r2SCAN + T-matrix and Boltzmann transport predicts that Cu at the C position (CuC) in 4H-SiC (4H polytype, C k site, charge state +3, Cu relaxed off-site, free-carrier scattering neglected, defect concentration 1×10²⁰ cm⁻³) (remark: this method missed its lab check on dopants that give free carriers) has an average defect scattering rate of 2 THz phonons from mass contrast alone of 0.27 ns⁻¹, an average defect scattering rate of 3 THz phonons from mass contrast alone of 1.7 ns⁻¹, an average defect scattering rate of 4 THz phonons from mass contrast alone of 7.2 ns⁻¹, an average defect scattering rate of 6 THz phonons from mass contrast alone of 110 ns⁻¹, an average defect scattering rate of 8 THz phonons from mass contrast alone of 130 ns⁻¹ and an average defect scattering rate of 12 THz phonons from mass contrast alone of 57 ns⁻¹.
r2SCAN + T-matrix and Boltzmann transport gives a substitutional Ti atom (TiC) in cubic diamond (C) (charge state 0, 1×10²⁰ defects per cm³) (remark: this method missed its lab check) an average defect scattering rate of 4 THz phonons from mass contrast alone of 0.46 ns⁻¹, an average defect scattering rate of 6 THz phonons from mass contrast alone of 3.1 ns⁻¹, an average defect scattering rate of 8 THz phonons from mass contrast alone of 17 ns⁻¹, an average defect scattering rate of 12 THz phonons from mass contrast alone of 310 ns⁻¹, an average defect scattering rate of 16 THz phonons from mass contrast alone of 100 ns⁻¹ and an average defect scattering rate of 24 THz phonons from mass contrast alone of 73 ns⁻¹.
HSE06 (partly with r2SCAN force constants) + T-matrix and Boltzmann transport predicts that Mg at the B position (MgB) in BN (F-43m) (defect conc. 1E20/cm3, q = +1, 2 unpaired e⁻, excl. free-carrier scattering) (remark: the same calculation in r2SCAN missed its lab check on dopants that give free carriers; leaves out scattering by the defect's spin or reorientation; rough, as its spin state depends on the k-points) has an average defect scattering rate of 3 THz phonons from mass contrast alone of 0.026 ns⁻¹, an average defect scattering rate of 4 THz phonons from mass contrast alone of 0.087 ns⁻¹, an average defect scattering rate of 6 THz phonons from mass contrast alone of 0.53 ns⁻¹, an average defect scattering rate of 8 THz phonons from mass contrast alone of 2.2 ns⁻¹, an average defect scattering rate of 12 THz phonons from mass contrast alone of 29 ns⁻¹ and an average defect scattering rate of 16 THz phonons from mass contrast alone of 69 ns⁻¹.
PBEsol (partly with r2SCAN force constants) + T-matrix and Boltzmann transport gives H at the O position (HO) in monoclinic Ga2O3 (threefold-coordinated O site with two tetrahedral Ga neighbors, +1 charge state, free-carrier scattering neglected, defect concentration 1×10²⁰ cm⁻³) (remark: the same calculation in r2SCAN missed its lab check on dopants that give free carriers) an average defect scattering rate of 1.5 THz phonons from mass contrast alone of 0.018 ns⁻¹, an average defect scattering rate of 2 THz phonons from mass contrast alone of 0.065 ns⁻¹, an average defect scattering rate of 3 THz phonons from mass contrast alone of 0.35 ns⁻¹, an average defect scattering rate of 4 THz phonons from mass contrast alone of 1.0 ns⁻¹ and an average defect scattering rate of 6 THz phonons from mass contrast alone of 17 ns⁻¹.
r2SCAN + T-matrix and Boltzmann transport gives Be at the Al position (BeAl) in B3 AlP (1×10²⁰ cm⁻³ of defects in the -1 charge state, neglecting phonon-carrier scattering) (remark: this method missed its lab check on dopants that give free carriers) an average defect scattering rate of 1 THz phonons from mass contrast alone of 0.014 ns⁻¹, an average defect scattering rate of 1.5 THz phonons from mass contrast alone of 0.076 ns⁻¹, an average defect scattering rate of 2 THz phonons from mass contrast alone of 0.26 ns⁻¹, an average defect scattering rate of 3 THz phonons from mass contrast alone of 1.7 ns⁻¹, an average defect scattering rate of 4 THz phonons from mass contrast alone of 8.7 ns⁻¹ and an average defect scattering rate of 6 THz phonons from mass contrast alone of 41 ns⁻¹.
PBEsol (partly with r2SCAN force constants) + T-matrix and Boltzmann transport gives P at the B position (PB) in cubic BAs (F-43m) (1×10²⁰ cm⁻³ of defects in the +2 charge state, neglecting phonon-carrier scattering) (remark: the same calculation in r2SCAN missed its lab check on dopants that give free carriers; from a small supercell, whose images affect the defect strongly) an average defect scattering rate of 1.5 THz phonons from mass contrast alone of 0.019 ns⁻¹, an average defect scattering rate of 2 THz phonons from mass contrast alone of 0.064 ns⁻¹, an average defect scattering rate of 3 THz phonons from mass contrast alone of 0.44 ns⁻¹, an average defect scattering rate of 4 THz phonons from mass contrast alone of 2.7 ns⁻¹, an average defect scattering rate of 6 THz phonons from mass contrast alone of 3.4 ns⁻¹ and an average defect scattering rate of 8 THz phonons from mass contrast alone of 0.86 ns⁻¹.
HSE06 (partly with r2SCAN force constants) + T-matrix and Boltzmann transport gives erbium substituting for indium in bixbyite In2O3 (In(C2) site, charge q = 0, n_def = 1e20 cm⁻³) (remark: the same calculation in r2SCAN missed its lab check) an average defect scattering rate of 0.5 THz phonons from mass contrast alone of 0.0031 ns⁻¹, an average defect scattering rate of 1 THz phonons from mass contrast alone of 0.053 ns⁻¹, an average defect scattering rate of 1.5 THz phonons from mass contrast alone of 0.32 ns⁻¹, an average defect scattering rate of 2 THz phonons from mass contrast alone of 1.4 ns⁻¹, an average defect scattering rate of 3 THz phonons from mass contrast alone of 12 ns⁻¹ and an average defect scattering rate of 4 THz phonons from mass contrast alone of 17 ns⁻¹.
HSE06 (partly with r2SCAN force constants) + T-matrix and Boltzmann transport gives a substitutional Ta atom (TaSi) in c-Si (defect conc. 1E20/cm3, q = -1, 2 unpaired e⁻, excl. free-carrier scattering) (remark: the same calculation in r2SCAN missed its lab check on dopants that give free carriers; leaves out scattering by the defect's spin or reorientation; from a small supercell, whose images affect the defect strongly) an average defect scattering rate of 1 THz phonons from mass contrast alone of 1.0 ns⁻¹, an average defect scattering rate of 1.5 THz phonons from mass contrast alone of 8.8 ns⁻¹, an average defect scattering rate of 2 THz phonons from mass contrast alone of 86 ns⁻¹, an average defect scattering rate of 3 THz phonons from mass contrast alone of 180 ns⁻¹, an average defect scattering rate of 4 THz phonons from mass contrast alone of 78 ns⁻¹ and an average defect scattering rate of 6 THz phonons from mass contrast alone of 72 ns⁻¹.
HSE06 (partly with r2SCAN force constants) + T-matrix and Boltzmann transport predicts that N on Ge's site in diamond-cubic Ge (Fd-3m) (charge -1, no free-carrier scattering, 1e20 defects/cm³) (remark: the same calculation in r2SCAN missed its lab check on dopants that give free carriers; from a small supercell, whose images affect the defect strongly; the force constants are rough) has an average defect scattering rate of 0.5 THz phonons from mass contrast alone of 0.0066 ns⁻¹, an average defect scattering rate of 1 THz phonons from mass contrast alone of 0.11 ns⁻¹, an average defect scattering rate of 1.5 THz phonons from mass contrast alone of 0.61 ns⁻¹, an average defect scattering rate of 2 THz phonons from mass contrast alone of 3.5 ns⁻¹, an average defect scattering rate of 3 THz phonons from mass contrast alone of 25 ns⁻¹ and an average defect scattering rate of 4 THz phonons from mass contrast alone of 44 ns⁻¹.
PBEsol (partly with r2SCAN force constants) + T-matrix and Boltzmann transport gives Zr at the Al position (ZrAl) in 2H-AlN (1×10²⁰ cm⁻³ of defects in the +1 charge state, neglecting phonon-carrier scattering) (remark: the same calculation in r2SCAN missed its lab check on dopants that give free carriers) an average defect scattering rate of 2 THz phonons from mass contrast alone of 0.98 ns⁻¹, an average defect scattering rate of 3 THz phonons from mass contrast alone of 7.7 ns⁻¹, an average defect scattering rate of 4 THz phonons from mass contrast alone of 53 ns⁻¹, an average defect scattering rate of 6 THz phonons from mass contrast alone of 150 ns⁻¹, an average defect scattering rate of 8 THz phonons from mass contrast alone of 63 ns⁻¹ and an average defect scattering rate of 12 THz phonons from mass contrast alone of 58 ns⁻¹.
HSE06 (partly with r2SCAN force constants) + T-matrix and Boltzmann transport gives K at the Mg position (KMg) in periclase (MgO) (1×10²⁰ cm⁻³ of defects in the -1 charge state, neglecting phonon-carrier scattering) (remark: the same calculation in r2SCAN missed its lab check on dopants that give free carriers) an average defect scattering rate of 2 THz phonons from mass contrast alone of 0.037 ns⁻¹, an average defect scattering rate of 3 THz phonons from mass contrast alone of 0.22 ns⁻¹, an average defect scattering rate of 4 THz phonons from mass contrast alone of 0.91 ns⁻¹, an average defect scattering rate of 6 THz phonons from mass contrast alone of 12 ns⁻¹, an average defect scattering rate of 8 THz phonons from mass contrast alone of 47 ns⁻¹ and an average defect scattering rate of 12 THz phonons from mass contrast alone of 11 ns⁻¹.
HSE06 (partly with r2SCAN force constants) + T-matrix and Boltzmann transport predicts that W on B's site in zinc-blende BP (F-43m) (charge +1, 2 unpaired electrons, no free-carrier scattering, 1e20 defects/cm³) (remark: the same calculation in r2SCAN missed its lab check on dopants that give free carriers; leaves out scattering by the defect's spin or reorientation; from a small supercell, whose images affect the defect strongly) has an average defect scattering rate of 1.5 THz phonons from mass contrast alone of 1.5 ns⁻¹, an average defect scattering rate of 2 THz phonons from mass contrast alone of 6.4 ns⁻¹, an average defect scattering rate of 3 THz phonons from mass contrast alone of 140 ns⁻¹, an average defect scattering rate of 4 THz phonons from mass contrast alone of 690 ns⁻¹, an average defect scattering rate of 6 THz phonons from mass contrast alone of 79 ns⁻¹ and an average defect scattering rate of 8 THz phonons from mass contrast alone of 70 ns⁻¹.
r2SCAN + T-matrix and Boltzmann transport predicts that Y on Ga's site in ZnInGaO4 (R3m) (ordered model, neutral, 1e20 defects/cm³) (remark: this method missed its lab check; the real, disordered material conducts heat much less well) has an average defect scattering rate of 0.5 THz phonons from mass contrast alone of 0.00043 ns⁻¹, an average defect scattering rate of 1 THz phonons from mass contrast alone of 0.0069 ns⁻¹, an average defect scattering rate of 1.5 THz phonons from mass contrast alone of 0.038 ns⁻¹, an average defect scattering rate of 2 THz phonons from mass contrast alone of 0.12 ns⁻¹, an average defect scattering rate of 3 THz phonons from mass contrast alone of 0.26 ns⁻¹ and an average defect scattering rate of 4 THz phonons from mass contrast alone of 2.3 ns⁻¹.
r2SCAN + T-matrix and Boltzmann transport gives C at the Al position (CAl) in B3 AlSb (1×10²⁰ cm⁻³ of defects in the +1 charge state, neglecting phonon-carrier scattering) (remark: this method missed its lab check on dopants that give free carriers) an average defect scattering rate of 0.5 THz phonons from mass contrast alone of 0.0010 ns⁻¹, an average defect scattering rate of 1 THz phonons from mass contrast alone of 0.019 ns⁻¹, an average defect scattering rate of 1.5 THz phonons from mass contrast alone of 0.18 ns⁻¹, an average defect scattering rate of 2 THz phonons from mass contrast alone of 0.98 ns⁻¹ and an average defect scattering rate of 3 THz phonons from mass contrast alone of 1.6 ns⁻¹.
HSE06 (partly with r2SCAN force constants) + T-matrix and Boltzmann transport gives Mg at the Al position (MgAl) in zinc-blende AlAs (1×10²⁰ cm⁻³ of defects in the -1 charge state, neglecting phonon-carrier scattering) (remark: the same calculation in r2SCAN missed its lab check on dopants that give free carriers) an average defect scattering rate of 0.5 THz phonons from mass contrast alone of 2e-05 ns⁻¹, an average defect scattering rate of 1 THz phonons from mass contrast alone of 0.00036 ns⁻¹, an average defect scattering rate of 1.5 THz phonons from mass contrast alone of 0.0022 ns⁻¹, an average defect scattering rate of 2 THz phonons from mass contrast alone of 0.0099 ns⁻¹, an average defect scattering rate of 3 THz phonons from mass contrast alone of 0.11 ns⁻¹ and an average defect scattering rate of 4 THz phonons from mass contrast alone of 0.11 ns⁻¹.
r2SCAN + T-matrix and Boltzmann transport gives Mg on In's site in zinc-blende InP (F-43m) (charge -1, no free-carrier scattering, 1e20 defects/cm³) (remark: this method missed its lab check on dopants that give free carriers; the change in the bonds probably reaches beyond the atoms calculated) an average defect scattering rate of 0.5 THz phonons from mass contrast alone of 0.030 ns⁻¹, an average defect scattering rate of 1 THz phonons from mass contrast alone of 0.55 ns⁻¹, an average defect scattering rate of 1.5 THz phonons from mass contrast alone of 3.6 ns⁻¹, an average defect scattering rate of 2 THz phonons from mass contrast alone of 16 ns⁻¹ and an average defect scattering rate of 3 THz phonons from mass contrast alone of 91 ns⁻¹.
r2SCAN + T-matrix and Boltzmann transport gives Fe at the Zn position (FeZn) in wurtzite ZnO (P63mc) (defect conc. 1E20/cm3, q = +1, 5 unpaired e⁻, excl. free-carrier scattering) (remark: this method missed its lab check on dopants that give free carriers; leaves out scattering by the defect's spin or reorientation; the longest shear waves are probably too slow) an average defect scattering rate of 0.5 THz phonons from mass contrast alone of 0.00026 ns⁻¹ and an average defect scattering rate of 1 THz phonons from mass contrast alone of 0.0039 ns⁻¹.
PBEsol (partly with r2SCAN force constants) + T-matrix and Boltzmann transport gives P at the Si position (PSi) in beta-Si3N4 (q = -1, P relaxed off-site to a vacancy–interstitial-like geometry, no electron–phonon scattering, defect density 1e20 cm⁻³) (remark: the same calculation in r2SCAN missed its lab check on dopants that give free carriers; this method makes the pure crystal's conductivity far too high) an average defect scattering rate of 2 THz phonons from mass contrast alone of 0.0017 ns⁻¹, an average defect scattering rate of 3 THz phonons from mass contrast alone of 0.011 ns⁻¹, an average defect scattering rate of 4 THz phonons from mass contrast alone of 0.026 ns⁻¹, an average defect scattering rate of 6 THz phonons from mass contrast alone of 0.21 ns⁻¹, an average defect scattering rate of 8 THz phonons from mass contrast alone of 0.62 ns⁻¹ and an average defect scattering rate of 12 THz phonons from mass contrast alone of 0.85 ns⁻¹.
HSE06 (partly with r2SCAN force constants) + T-matrix and Boltzmann transport gives Br at the Ge position (BrGe) in zinc-blende GeSi (F-43m) (ordered model, q = +1, n_def = 1×10²⁰ cm⁻³, without phonon-carrier scattering) (remark: the same calculation in r2SCAN missed its lab check on dopants that give free carriers; rough, as its electronic state depends on the k-points; the real, disordered material conducts heat much less well; rough, as an atom is too loosely held to be harmonic) an average defect scattering rate of 0.5 THz phonons from mass contrast alone of 9.5e-05 ns⁻¹, an average defect scattering rate of 1 THz phonons from mass contrast alone of 0.0017 ns⁻¹, an average defect scattering rate of 1.5 THz phonons from mass contrast alone of 0.010 ns⁻¹, an average defect scattering rate of 2 THz phonons from mass contrast alone of 0.046 ns⁻¹, an average defect scattering rate of 3 THz phonons from mass contrast alone of 0.77 ns⁻¹ and an average defect scattering rate of 4 THz phonons from mass contrast alone of 0.92 ns⁻¹.
r2SCAN + T-matrix and Boltzmann transport gives Be at the Al position (BeAl) in α-Al2O3 (charge state +3, off-center Be, free-carrier scattering neglected, defect concentration 1×10²⁰ cm⁻³) (remark: this method missed its lab check on dopants that give free carriers) an average defect scattering rate of 2 THz phonons from mass contrast alone of 0.030 ns⁻¹, an average defect scattering rate of 3 THz phonons from mass contrast alone of 0.15 ns⁻¹, an average defect scattering rate of 4 THz phonons from mass contrast alone of 0.49 ns⁻¹, an average defect scattering rate of 6 THz phonons from mass contrast alone of 2.8 ns⁻¹, an average defect scattering rate of 8 THz phonons from mass contrast alone of 12 ns⁻¹ and an average defect scattering rate of 12 THz phonons from mass contrast alone of 20 ns⁻¹.
PBEsol (partly with r2SCAN force constants) + T-matrix and Boltzmann transport predicts that In at the Be position (InBe) in wurtzite BeO (1×10²⁰ cm⁻³ of defects in the +1 charge state, neglecting phonon-carrier scattering) (remark: the same calculation in r2SCAN missed its lab check on dopants that give free carriers; from a small supercell, whose images affect the defect strongly) has an average defect scattering rate of 3 THz phonons from mass contrast alone of 23 ns⁻¹, an average defect scattering rate of 4 THz phonons from mass contrast alone of 340 ns⁻¹, an average defect scattering rate of 6 THz phonons from mass contrast alone of 140 ns⁻¹, an average defect scattering rate of 8 THz phonons from mass contrast alone of 57 ns⁻¹, an average defect scattering rate of 12 THz phonons from mass contrast alone of 55 ns⁻¹ and an average defect scattering rate of 16 THz phonons from mass contrast alone of 69 ns⁻¹.